Simulation summary

r²SCAN run on Sb3Ga2P3As2 (No. 160) finished: density of states within about 0.2 eV of the Fermi level = 0.214 states/eV per atom
r2SCAN+rVV10 run on 2H-MoTe2, at 0.5 GPa finished: hole mass (harmonic mean over directions) = 1.325 m_e